DFT results

Within PBEsol, S$_5$Sc$_5$Se (C2/m, #12) is found to have a Θ$_D$ (elastic) of 483.2 K.
Within PET-MAD-S 1.6 (machine-learned potential), the AuCuInY(1 1 0) surface (F$\bar{4}$3m, #216) (thickness t = 7.1 Å) is found to have a specific surface energy of 1.13 J/m².